We ran a mean-field microkinetic model on r2SCAN+rVV10//rev-vdW-DF2 (worse than guessing on published processes) on thermal ALD of molybdenum on Mo(110) with Mo(C6H6)(CO)3 as the precursor, followed by NH3 and then H2 (doses: 10 Pa for 2 s then 100 Pa for 10 s then 100 Pa for 10 s, with 5 s purges) (remark: this model missed its lab check; the model has no sink for the precursor's carbon, so any that stays limits growth; no growth of Mo, with solid MoC favoured; that may be false, as this functional puts deposition too far uphill; the precursor alone deposits more if its residues can form a compound; not yet steady; a gap in growth may be false, as a full layer can jam in the model) and found that its net Mo GPC at 300 °C is 0.019 atoms/nm².